Calculated properties

| Crystal | System | Functional | Remark | Lower limit of log10 of the uptake rate on Ru(0001) over that on SiO2 (150 °C) | Lower limit of log10 of the uptake rate on Ru(0001) over that on SiO2 (250 °C) | Lower limit of log10 of the uptake rate on Ru(0001) over that on SiO2 (350 °C) | Upper limit of log10 of the uptake rate on Ru(0001) over that on SiO2 (150 °C) | Upper limit of log10 of the uptake rate on Ru(0001) over that on SiO2 (250 °C) | Upper limit of log10 of the uptake rate on Ru(0001) over that on SiO2 (350 °C) |
|---|---|---|---|---|---|---|---|---|---|
| bare Ru(0001) versus amorphous SiO2 with 4.1 OH per nm² | initial uptake of tricarbonyl(1,3-cyclohexadiene)ruthenium after the inhibitor aniline (100 Pa; a layer with a one-molecule gap in each cell wherever it stays), precursor at 10 Pa | transition-state theory on rev-vdW-DF2//r²SCAN+rVV10 (no better than guessing on published processes) | this method missed its lab check on sticking probabilities; first steps on ideal surfaces, not a film's selectivity; one patch of a glass that a learned potential made; the limits are for a further step that takes 1 s or no time; the slab has a lower form; this approach missed its lab check on selectivity; uptake on Ru(0001) may be too high; uptake on SiO2 may be too low | 5.1 | 5.2 | 5.3 | 14.5 | 14.6 | 12.9 |